## AgCrZrS₄ [P2/m, #10]
r²SCAN shifted to the HSE06 gap results
theoretical absorption threshold measured from the band-gap energy: 0.08 eV
direct optical absorption onset E_onset at 10 μm⁻¹: 2.19 eV
direct optical absorption coefficient α at λ = 589 nm: 6.9 per μm
ideal PCE at 0.5 μm absorber thickness (direct transitions only): 28.6 %